{"compound": "(110) ordered Mg₀.₈Zn₀.₂Rh surface", "space_group": "P4/mmm", "system": "6.5 Å film", "method": "r2SCAN", "remark": "doubtful", "density of states within about 0.2 eV of the Fermi level [states/eV per atom]": 0.863}
{"compound": "(010) KCN surface", "space_group": "Cc", "system": "6.5 Å film", "method": "PBEsol", "surface energy [J/m2]": 0.2}